crystal, symmetry, method, average atomic basin volume of rubidium from Bader analysis [Å³], average atomic basin volume of dysprosium from Bader analysis [Å³], average atomic basin volume of yttrium from Bader analysis [Å³], average atomic basin volume of sulfur from Bader analysis [Å³]
Rb3Dy2YS6, C2/m, r2SCAN+rVV10, 27.0, 15.8, 14.6, 32.6